Computed values

With DFT (PBEsol), we obtain for Pb2ZrTiO6 [P4/mmm] (remark: doubtful) a CBM effective mass of 0.77 m_e.
With DFT (PBEsol), we obtain for Mg3F2Br4 [I4/mmm] (-1.2% biaxial strain in the (001) plane) a CBM effective mass of 0.39 m_e.
With DFT-LDA, we obtain for Al₃BiO₆ [R3] a CBM effective mass of 0.58 m_e.
Calculations on Zn₅Pb₂S₆Se [R3m] with DFT (PBE) yield a CBM effective mass of 0.97 m_e.
With DFT-LDA, we obtain for MoWTe₄ [P6̄m2] a CBM effective mass of 0.46 m_e.
Calculations on Ti₅PbBa₄O₁₅ [P4/mmm] with DFT (PBE) yield a CBM effective mass of 0.64 m_e.
With DFT (PBE), we obtain for Zr₂SnBaO₆ [Pmm2] a CBM effective mass of 0.78 m_e.
With DFT (PBE), we obtain for Sn₃GeSi₂N₈ [Pm] ((010) biaxial strain, ε = -0.8%) a CBM effective mass of 0.24 m_e.
Calculations on AlGaAsP [Pm] with DFT (PBEsol) yield a CBM effective mass of 0.30 m_e.
With revPBE, we obtain for CsCl-type CsH [Pm3̄m] a CBM effective mass of 0.40 m_e.
With DFT (PBEsol), we obtain for SnSi2Ge3 [C222] (+1% biaxial strain in the (001) plane) (remark: doubtful: the gap is so narrow that the bands may be inverted) a CBM effective mass of 0.13 m_e.
With DFT (PBE), we obtain for InAlO3 [R3c] a CBM effective mass of 0.29 m_e.
With DFT (PBEsol), we obtain for TiZrBa₂O₆ [P4/mmm] ((001) biaxial strain, ε = -1.2%) a CBM effective mass of 0.57 m_e.
Calculations on SnGe₃Si₂N₈ [Pm] with r2SCAN+rVV10 yield a CBM effective mass of 0.31 m_e.
Calculations on AlB₃N₄ [Pmm2] (under 3 GPa pressure) with GFN1-xTB (tight binding) yield a CBM effective mass of 2.06 m_e.
In experiments on WO3 (P21/c), the electron mass is 0.9 m_e (298 K, approximate value). With DFT (PBE), we obtain for WO₃ [P4̄2₁m] (remark: doubtful) a CBM effective mass of 0.36 m_e.
Calculations on GaAl2B3N6 [P3m1] (+1.5% shear strain between [11-20] and [1-100]) with r2SCAN meta-GGA (remark: doubtful) yield a CBM effective mass of 0.59 m_e.
With DFT (PBEsol), we obtain for GaSc₃O₆ [R3] (fixed In₃GaO₆ cell) a CBM effective mass of 1.70 m_e.
With DFT (PBEsol), we obtain for Al₂In₅N₇ [C2] ((001) biaxial strain, ε = +0.8%) a CBM effective mass of 0.08 m_e.
Calculations on HfSi₃C₄ [P3m1] with DFT (PBE) yield a CBM effective mass of 0.87 m_e.
With revPBE+D3(BJ), we obtain for GeSiO₄ [P2₁] ((001) biaxial strain, ε = -0.8%) a CBM effective mass of 0.64 m_e.
Calculations on CuLaOSe [P4/nmm] (fixed LaCuOS cell) with DFT (PBEsol) (remark: doubtful) yield a CBM effective mass of 0.54 m_e.
Measurements on unstrained TiO2 (anatase, I41/amd) find an electron mass of 1 m_e (single crystal). With r2SCAN meta-GGA, we obtain for rutile TiO₂ ((001) biaxial strain, ε = -1%) (remark: doubtful) a CBM effective mass of 0.88 m_e.
With revPBE, we obtain for NaKH₂Te₂ [Pm] a CBM effective mass of 0.31 m_e.